clean Si(001)-2×1, reaction AsH2C(CH3)3(g) → AsHC(CH3)3* + H* (dissociative adsorption; AsHC(CH3)3 goes to the Si atom and H to the Ge atom) at neighbouring atoms of two dimers in one row (bare Si and bare Ge), 2.36 nm² cell by r²SCAN+rVV10 => zero-point vibrational energy (ZPVE) correction to the barrier height, measured from the adsorbed state -0.10 eV, ZPE correction to the apparent activation barrier, measured from the separated reactants -0.07 eV, change in the pre-reaction adsorption energy on including ZPE 0.03 eV
O interstitial in an amorphous Ga-Zn mixed oxide (Ga:Zn = 2:1 by moles of metal), at a site where it rests at charge 0 as a peroxide ion, with O bonded to Ga at 1.92 Å, Zn at 1.96 Å, and O bonded to Ga at 1.87 Å, Fermi level at the conduction band minimum, against ½O2 by r2SCAN (remark: a learned potential made the glass; not checked against measurements, and a related check on crystals missed; one site in one model) => formation energy in charge state -2 -2.12 eV
CaNi2As2 (I4/mmm, No. 139), r2SCAN structure by r²SCAN + spin-orbit coupling => Sharvin conductance per unit area through the (001) plane 0.699 ×10¹⁵ S/m², Sharvin conductance per unit area through the (100) plane 0.545 ×10¹⁵ S/m², Sharvin conductance per unit area through the (110) plane 0.543 ×10¹⁵ S/m², Sharvin conductance per unit area through the (101) plane 0.579 ×10¹⁵ S/m², Sharvin conductance per unit area through the (111) plane 0.563 ×10¹⁵ S/m²
HfZrO4 (Pc), interstitial Ar, an ordered alloy, in the lowest form on its migration path by HSE06 (remark: depends on the cell's size; a rival form or path lies close; not checked against measurements) => P_min (q = 0), lowest principal value of the elastic dipole tensor P_ij (P > 0 for expansion) 16.6 eV, middle principal value of the elastic dipole tensor P_ij at q = 0 (positive = expands the crystal) 24.0 eV, largest principal value of the elastic dipole tensor in charge state 0 (positive for lattice expansion) 34.9 eV
molybdenum (Im-3m, No. 229), carbon in an interstitial position (C_i) by r²SCAN + defect scattering theory => residual resistivity per atomic percent in the dilute limit 5.50 μΩ cm per at.%
gas-phase dissociative ionization e⁻ + TeH(OEt) → TeH⁺ + OEt + 2 e⁻ by CCSD(T)//ωB97X-D3(BJ) (remark: not checked against measurements; a structure keeps a stray imaginary mode) => 0 K thermochemical limit for the reaction 11.09 eV
ZnEt2 adsorbed on a free monolayer of h-BN, coverage 0.74 per nm², intact by r²SCAN+rVV10 (remark: not checked against measurements) => energy of adsorption, negative when adsorption is favorable -0.48 eV
[Mg(H3SiO4)(H2O)5]+ in aqueous media, octahedral, singlet, ligand bound by 1 O, protonated at O ×3; ligand, in any protonation state: silicate by B3LYP-D4/C-PCM with 12 explicit outer waters => mean Mg–O_ligand bond distance 2.010 angstrom, average magnesium–water bond length 2.130 angstrom, number of hydrogen bonds donated to outer-sphere water molecules 11, number of H-bonds accepted from outer-shell waters 5
a-InGaO (In:Ga = 1:5), O atom (bonded to 4 Ga; to 3 Ga without the defect; 3.11 Å from the defect) at an O vacancy holding one H (charge -1; as H on metal; the missing O was bonded to 3 Ga; nearest metals Ga at 2.1 Å, Ga at 2.2 Å, Ga at 2.3 Å, Ga at 3.1 Å and Ga at 3.7 Å) by r2SCAN (remark: such values missed their lab check; a learned potential made the glass; metals trap two of the electrons, and in HSE06 such forms are almost never as stable as charge +1; includes a lasting rearrangement of the glass) => C_Q (e²qQ/h) of ¹⁷O 2.80 MHz, quadrupolar asymmetry 0.82
H interstitial in an amorphous In-Ga mixed oxide (In:Ga = 1:2 by moles of metal), 180-atom sample no. 4, Fermi level at the conduction band minimum, against ½H2 by DD-PBE0 (remark: a learned potential made the glass; not checked against measurements; includes a lasting rearrangement of the glass) => ΔE_f of OH adjacent to two trapped electrons at its lowest-energy site (q = -1) -0.41 eV
the transition state of the gas-phase reaction MoO2Br2 + Si(NH2)(OSiH3)3 → MoO2(NHSi(OSiH3)3)Br + HBr, singlet path; second reactant: a molecular model of an amino group on oxide; surface modeled: silicon oxynitride by ωB97X-D3(BJ) (remark: another of the model's groups binds in the highest saddle, which may lie too low) => magnitude of ν_imag 218 cm^-1, additional inter-reactant Mo–O bond distance 2.36 angstrom, Mayer bond order of the extra molybdenum–oxygen bond connecting the two reactant fragments 0.20, Hirshfeld charge of the first reactant fragment -0.01 e
vapor-phase elimination of atomic Cl from ZnCl(OSiH3) to give Zn(OSiH3) by r²SCAN-D4//ωB97X-D3(BJ) (remark: not checked against measurements) => bond dissociation energy (BDE) at 0 K 4.42 eV